According to r²SCAN, wurtzite Al0.75Sc0.25N with Ga on 16.7% of the cation sites ((0001) film at -1% biaxial strain, one quasi-random Al28Sc12Ga8N48 cell, lowest unconstrained path found for polarization reversal in 48 formula units) (remark: not checked against measurements) has an energy barrier for polarization reversal of 84.3 meV per formula unit. According to GGA-PBEsol, In-doped wurtzite Al$_{0.67}$Sc$_{0.33}$N with In on 16.7% of cation sites (zero stress, single Al$_{24}$Sc$_{16}$In$_8$N$_{48}$ SQS, lowest-energy unconstrained switching path found, 48 f.u. reversed) (remark: not checked against measurements) has an energy barrier for polarization reversal of 71.6 meV per formula unit.